First-principles data

amorphous SiO2 surface bearing 4.1 OH groups per nm², reaction O-H* + Hf(NMe2)4 → O-Hf(NMe2)3* + HNMe2 (Hf(NMe2)4 = tetrakis(dimethylamido)hafnium) at a full inhibitor layer of bis(dimethylamino)dimethylsilane (bound by SiMe2(NMe2)2 + H* → SiC4H12N* + C2H7N; 2.1 per nm²), less one molecule per cell,, at a gas pressure of 10 Pa, in a 1.45 nm² simulation cell; transition-state theory on HSE06-D3(BJ)//r2SCAN+rVV10 (remark: not checked against measurements; from a constrained structure, not a true saddle; one patch of a glass that a learned potential made; the reference layer relaxed to a lower form; the slab has a lower form; with estimated vibrations); log10 of net reaction events per site per second at 150 °C, disregarding competing reactions 1.6; log10 of net reaction events per site per second at 250 °C, disregarding competing reactions 0.3; log10 of net reaction events per site per second at 350 °C, disregarding competing reactions -0.6